The Mössbauer hyperfine parameters of 121Sb in SrPdCuSb$_{2}$ [P4/nmm] was studied in r2SCAN meta-GGA, where its site-averaged isomer shift δ$_{IS}$ (rel. to InSb) equals 0.09 mm/s.
Within r2SCAN+rVV10, the Mössbauer hyperfine parameters of 121Sb in Sr$_{2}$Ag$_{4}$Sb$_{3}$As [P-4m2] is found to have a site-averaged isomer shift δ$_{IS}$ (rel. to InSb) of 0.37 mm/s.
The Mössbauer hyperfine parameters of 121Sb in CsRbSn$_{2}$Sb$_{2}$ [P3m1] was studied in r2SCAN+rVV10, where its site-averaged isomer shift δ$_{IS}$ (rel. to InSb) equals -0.29 mm/s.
The Mössbauer hyperfine parameters of 121Sb in Ti$_{2}$MnPtSb$_{2}$ [R3m] was studied in r2SCAN meta-GGA, where its site-averaged isomer shift δ$_{IS}$ (rel. to InSb) equals 2.49 mm/s.